DFT results

Within r2SCAN, Mn3Co4Sn (No. 139) is found to have a root-mean-square band velocity at EF of 2.19 10⁵ m/s, a plasma frequency along the a axis of 2.76 eV, a plasma frequency along the b axis of 2.76 eV and a c-axis plasma frequency of 3.00 eV.
YCuSi (No. 194) was studied in r2SCAN, from the Fermi surface, where its average plasma frequency equals 2.85 eV.
A Co-on-Al substitution (Co_Al) in In2AlN3 (No. 36) was studied in r2SCAN, against HSE06's band edges, where its EC − ED equals 0.92 eV and its deepest defect transition level, from the nearer of the VBM and CBM equals 0.92 eV.
Within r2SCAN+rVV10, PbGe3Se4 (No. 160) is found to have a shear modulus of 16 GPa and a Young's modulus of elasticity of 43 GPa.
Within r2SCAN, B1 lithium chloride is found to have a bulk modulus of 35 GPa. Experiment gives it a bulk modulus of 32.4 GPa.
Within r2SCAN+rVV10, a (0001) slab of SrSn3Te4 (No. 166) is found to have a γ_surf of 0.40 J/m².
Bi2TeS5 (No. 11) was studied in r2SCAN+rVV10, where its E_exf equals 31.2 meV/Å² and its exfoliation energy per unit area without the van der Waals term equals 17.55 meV/Å².
Within r2SCAN, the (112) surface of CeIrZn2 (Cmcm) is found to have a vacuum work function of 3.62 eV.
Within r2SCAN, a (041) slab of CaNiIn2 (No. 63) (spin-unpolarized) is found to have a γ_surf of 0.92 J/m².
uranium pentoxide (U2O5) (No. 15) was studied in r2SCAN, where its surface oxygen vacancy formation energy equals 4.05 eV.
A B-on-C substitution (B_C) in 24R-silicon carbide (No. 160) was studied in the study of a defect (r2SCAN, against HSE06's band edges), where its energy of formation of the defect with the Fermi energy at the gap centre, in the growth limit that favours it equals 1.67 eV.
silver metagermanate (Ag2GeO3) (No. 19) was studied in r2SCAN, averaged at 300 K, over all directions, where its ⟨mh*⟩ equals 1.69 mₑ.
Ag2ZnIn2S5 (No. 8) was studied in HSE06, where its formation enthalpy equals -0.62 eV per atom.
LiGaSi2O6 clinopyroxene (No. 15) was studied in r2SCAN, where its magnetic moment per atom equals 0.00 Bohr magnetons per atom.
Within r2SCAN, Rb2Ca6Si4O15 (P2/c) is found to have a magnetic moment per atom of 0.00 Bohr magnetons per atom.
Within r2SCAN, Cu2HgSnSe3S (No. 8) is found to have a V/N of 23.8 A^3/atom.
ZrNbO4F (No. 9) was studied in HSE06, where its calculated minimum direct band gap equals 4.77 eV.
CsUBr6 (R-3) was studied in HSE06, where its calculated minimum direct band gap equals 2.94 eV and its bandgap calculated with spin–orbit coupling (SOC) equals 2.69 eV.
Within HSE06, Ba4HfSb4 (No. 218) is found to have a calculated minimum direct band gap of 1.52 eV and a bandgap calculated with spin–orbit coupling (SOC) of 1.35 eV.
Al8SbAs7 (No. 216) was studied in HSE06, where its bandgap calculated with spin–orbit coupling (SOC) equals 1.51 eV, its theoretical density equals 3.78 g/cm³ and its energy relative to competing phases equals 19 meV/atom.
A (10-11) slab of γ-Ni31Si12 (spin-unpolarized) was studied in r2SCAN, where its γ_surf equals 2.29 J/m².
Within r2SCAN+rVV10, SnGeTe2 (No. 6) is found to have a theoretical density of 6.13 g/cm³, an energy relative to competing phases of 34 meV/atom and an E_coh of 3.25 eV per atom.
Within r2SCAN, La3Ir2Ga3 (No. 63) is found to have a bulk modulus of 83 GPa.
Within r2SCAN, Hf5Se4 (No. 87) is found to have a bulk modulus of 95 GPa.
A (111) slab of scandium digermanide (ScGe2) (No. 63) was studied in r2SCAN, where its non-dissociative NH3 adsorption energy with the r2SCAN functional equals -1.03 eV.
NaNbN2 (R-3m) was studied in r2SCAN, where its bulk modulus equals 143 GPa.
CsUO3F (No. 11) was studied in HSE06, where its calculated minimum direct band gap equals 4.07 eV.
Within r2SCAN+rVV10, K3AlTe3 (No. 14) is found to have a theoretical density of 3.39 g/cm³, an energy relative to competing phases of -52 meV/atom and an E_coh of 3.12 eV per atom.
FePd6 (No. 12) was studied in r2SCAN, where its magnetic moment per atom equals 0.77 Bohr magnetons per atom.
BaPt2In2 (No. 139) was studied in r2SCAN+rVV10, where its elongation of the equilibrium crystal habit equals 1.03, its flatness of the equilibrium crystal habit equals 1, its relative area of the most exposed facet family in the Wulff construction equals 42 %, its weighted surface energy of the Wulff shape equals 0.98 J/m², its energy of formation for a particle 5 nanometres in size equals -0.588 eV per atom and its Wulff shape sphericity Ψ equals 0.96.
A Bi-on-Te substitution (Bi_Te) in MgZn4Te5 (No. 156) was studied in the study of a defect (r2SCAN+rVV10, along one configuration coordinate), where its full width at half maximum of the defect emission at room temperature equals 0.33 eV and its HR factor of the defect equals 17.0.
Zn7Be8RuS16 (No. 1) was studied in r2SCAN, where its calculated bandgap equals 0.31 eV.